First-principles data

Calculations on a (001)-oriented surface of Sr2SnS3 (C2/c, monoclinic) (4.0 Å slab) with SG4 yield a calculated lowest direct band-gap energy E_dir of 1.000 eV.

With r²SCAN, we obtain for the point defect I_Br in RbKPdBr4 (Pmmm, orthorhombic) (1 in every 16 substituted) an energy of substitution of 0.45 eV.

Calculations on ordered PtS0.2SeTe0.8 (P3m1, trigonal) with rVV10 yield a density of states within about 0.4 eV of the Fermi energy of 0.359 states/eV per atom.

Calculations on the neutral point defect V_Sb in ordered GaAs0.75Sb0.25 (I-42m, tetragonal) (40 atoms/cell) with r²SCAN yield an average outward relaxation of the first-neighbor shell around the defect of -0.313 Å and a maximum host-atom displacement of 0.320 Å.

Calculations on Y3Cu2Ga9 (C2/m) with GGA-PBEsol yield a unit-cell edge length a of 12.70 Å, a lattice constant b of 9.815 Å and a c lattice constant of 4.129 Å.

Calculations on the neutral point defect V_Si in SrPd2GaSi (P4/nmm, tetragonal) (40 atoms/cell) with GGA-PBEsol yield a density of states within about 0.4 eV of the Fermi energy of 0.529 states/eV per atom.

With PET-OMat-S (machine-learned potential), we obtain for As substituting for S (site 6 of 8) in Hf2ZrTaS8 (Cm) (1 in 16) (remark: doubtful: it includes the strain energy of another functional's geometry) an energy of substitution of 1.81 eV.

Calculations on Rb2RuCl4Br2 (I4/mmm, tetragonal) with r²SCAN yield a maximum local spin moment of 1.434 μ_B.

Calculations on a (101)-oriented surface of Sr6Sb3O2 (I4/mmm, tetragonal) (4.9 Å slab) with HISS yield a calculated Eg of 0.00 eV.

With r²SCAN, we obtain for a (010)-oriented surface of FrAsH (C2/m, monoclinic) (5.7 Å slab) a VBM depth below vacuum of 1.67 eV.

With vdW-DF-cx, we obtain for the point defect Cl_Te (site 5 of 5) in La2Te5 (P21/m, monoclinic) (1 in every 20 substituted) a density of states within about 0.4 eV of the Fermi energy of 0.292 states/eV per atom.

Calculations on a (10-10)-oriented surface of AuRhO2 (P63/mmc, hexagonal) (8.0 Å slab) with r²SCAN yield a calculated lowest direct band-gap energy E_dir of 0.347 eV.

With GGA-PBEsol, we obtain for Ga substituting for Si (site 2 of 3) in Ru7Ge2Si5 (P4/mmm) (10% Ga) a density of states within about 0.4 eV of the Fermi energy of 0.188 states/eV per atom.

Calculations on Ce4Cu4O4Te3S (I4mm, tetragonal) with SOGGA (remark: doubtful: it includes the strain energy of another functional's geometry) yield a formation energy from the elements of -1.79 eV/atom.

Calculations on the (110) surface of Sr4PbS5 (I4/m) (13.3 Å film) with HSE yield an E_vac − E_CBM of 1.16 eV.

Calculations on the point defect Ni_Ir in Hf2MnIr (Fm-3m, cubic) (1 in every 8 substituted) with HSE yield a density of states within about 0.4 eV of the Fermi energy of 0.145 states/eV per atom and a degree of spin polarisation around EF of 11.70 %.

Calculations on HfCrRuAl (F-43m) with mBEEF (remark: doubtful: it includes the strain energy of another functional's geometry) yield a formation energy from the elements of -0.61 eV/atom.

With r²SCAN, we obtain for the (100) surface of Ba2HgSb2 (Cmc21) (4.9 Å film) an E_vac − E_CBM of 1.40 eV.

With HSE, we obtain for Ti3B3N (Cmcm, orthorhombic) (remark: doubtful: it includes the strain energy of another functional's geometry) a formation energy from the elements of -1.31 eV/atom.

Calculations on a (010)-oriented film of IrNiO4 (~12 Å slab cut parallel to {110} of the tetragonal parent structure, with S occupying the outermost O sites) with HSE yield a calculated Eg of 0.00 eV.

Calculations on the (010) surface of ZrSSe (Pnma) (3.8 Å film) with GGA-PBEsol yield a VBM depth below vacuum of 5.97 eV.

Calculations on the neutral point defect C_N (site 2 of 4) in Hf3Zr2CN4 (R3m, rhombohedral) (supercell size: 30 atoms, reference: pure elements) with SOGGA (remark: doubtful: it includes the strain energy of another functional's geometry) yield a formation enthalpy of 1.80 eV.

Calculations on TiCuNiAl (F-43m) with MS-B86bl yield a calculated Eg of 0.00 eV.

Calculations on Re substituting for Al (site 1 of 2) in CaAl2O4 (P21/m) (1 in 8) with GGA-PBEsol (remark: doubtful: the result may have an error that comes from the set-up or the analysis) yield a maximum local spin moment of 1.071 μ_B.

Calculations on a (001)-oriented surface of Mg5Rh4Ga2 (P-1, triclinic) (22.4 Å slab) with r²SCAN yield a γ_surf of 1.69 J m-2.

With TPSS, we obtain for the point defect Ge_Sb in PdNiSb (F-43m, cubic) (1 in every 8 substituted) a density of states within about 0.4 eV of the Fermi energy of 0.667 states/eV per atom.

With PET-OMat-S+D3(BJ) (machine-learned potential), we obtain for AuAlS2 (R-3m, rhombohedral) a VRH shear modulus G of 20.75 GPa, an E_VRH of 57.72 GPa, a stiffness matrix element C11 of 120.3 GPa, a stiffness matrix element C12 of 42.23 GPa, a stiffness matrix element C13 of 53.67 GPa and a stiffness matrix element C33 of 336.7 GPa.

Calculations on Y8AsP3Te4 (R-3m) with GGA-PBEsol yield a density of states within about 0.4 eV of the Fermi energy of 0.348 states/eV per atom.

With GGA-PBEsol, we obtain for the point defect Ni_Pd in PdAu2Sn3 (R-3c, rhombohedral) (1 in every 4 substituted) an energy of substitution of 0.71 eV.

With PBE0-1/3, we obtain for RuPdGeSi (Pmn21) (remark: doubtful) a calculated widest band gap in the vicinity of the Fermi level of 1.318 eV and a calculated occupied-unoccupied gap of 1.318 eV.

With GGA-PBEsol, we obtain for B substituting for C (next to 6 Ti) in Ti3TaC2 (R-3m) (1 in 8) a density of states within about 0.4 eV of the Fermi energy of 0.651 states/eV per atom.

With PET-OMAD-S (machine-learned potential), we obtain for a (110)-oriented surface of Ta2Mo3 (P4/mmm, tetragonal) (6.7 Å slab) a γ_surf of 2.97 J m-2.